Calculated properties

formula & space group & case & functional & remark & E_form [eV] \\
\hline
Mg₃Y₂ & P4/mmm, no. 123 & neutral Mg monovacancy (V_Mg) (site 4 of 4), supercell of 40 atoms, under yttrium-rich conditions & PBEsol & - & 1.53 \\
Ru5Si3 & P63/mcm & neutral Si-on-Ru antisite (14-fold site), 32-atom cell, Ru-rich & HSE06 & doubtful: it includes the strain energy of another functional's geometry & 1.76 \\
Ga8P5Sb3 & R3 & neutral P interstitial, 32-atom cell, from the pure elements & r²SCAN+SOC & doubtful: it includes the strain energy of another functional's geometry & 2.26 \\
RbCuMnTe₂ & Imm2, no. 44 & neutral Te antisite on the Mn site (Te_Mn), 30-atom supercell, referenced to the pure elements & PBEsol & doubtful: it relaxed to a cell whose proportions differ from the given one's by over 8% & 2.17 \\